DFT results

Compound & Space group & Method & Offset of the lowest direct gap above the band gap computed with DD-r²SCANH [eV] \\
\hline
cesium pentafluorotellurate(IV) (CsTeF$_{5}$) & Pnma, orthorhombic & DD-r2SCANH with spin-orbit coupling & 0.01 \\
LuYO$_{2}$Br$_{2}$ & Pmma, orthorhombic & DD-r2SCANH with spin-orbit coupling & 0.00 \\